Computed values

| formula | theory | remark | result |
|---|---|---|---|
| hexagonal Zn(0001) grown on cubic BeS(111)B | r2SCAN+rVV10 | this method failed a lab check: work of separation | ideal work of separation 0.770 J m⁻² |
| bct In(001) grown on tetragonal Nb₃Si(100) | r2SCAN+rVV10 | - | ideal work of separation 2.55 J m⁻²; shortest film–substrate distance 2.65 Å; Φ(In) − Φ(Nb₃Si) 0.451 eV |
| NaCl-type KH(100) grown on rhombohedral InGaZnO₄(11-20) | r2SCAN+rVV10 | - | ideal work of separation 1.08 J m⁻²; shortest film–substrate distance 1.69 Å; interface dipole -2.36 eV |
| I4/mcm CuAl2(110) on P63mc AlN(11-20), fit 2 | r2SCAN+rVV10 | this method failed a lab check: work of separation | ideal work of separation 1.93 J m⁻² |
| cubic RbF(100) grown on orthorhombic PdS₂(001) | r2SCAN+rVV10 | - | ideal work of separation 0.268 J m⁻²; shortest film–substrate distance 3.21 Å; interface dipole -0.355 eV |
| R-3m Sb(0001) on Fm-3m PbF2(111) | r2SCAN+rVV10 | this method failed a lab check: work of separation | ideal work of separation 0.365 J m⁻² |
| tetragonal FePt(100) grown on cubic ZnS(110) | r2SCAN+rVV10 | this method failed a lab check: work of separation | ideal work of separation 1.52 J m⁻² |
| tetragonal BaNb₄O₆(001) grown on cubic CaO(100) | r2SCAN+rVV10 | this method failed a lab check: work of separation | ideal work of separation 1.08 J m⁻² |
| tetragonal RbAlF₄(001) grown on tetragonal TlAlF₄(001) | r2SCAN+rVV10 | - | ideal work of separation 0.745 J m⁻²; shortest film–substrate distance 2.70 Å; interface dipole -1.51 eV |
| Pnma CoB(110) on Pm-3m BaSnO3(100) | r2SCAN+rVV10 | this method failed a lab check: work of separation | ideal work of separation 2.66 J m⁻² |
| Pm-3m KZnF3(100) on Amm2 BaTiO3(100) | r2SCAN+rVV10 | - | ideal work of separation 2.01 J m⁻²; shortest film–substrate distance 1.98 Å; interface dipole 2.55 eV |
| Ta(110)/Sn-terminated Ti₂SnC(0001) stack | r2SCAN+rVV10 | - | ideal work of separation 3.76 J m⁻²; W_ad (capped at 2γ_metal) 3.76 J m⁻²; equilibrium wetting angle θ_eq 71.7 °; interface distance d_int 2.36 Å |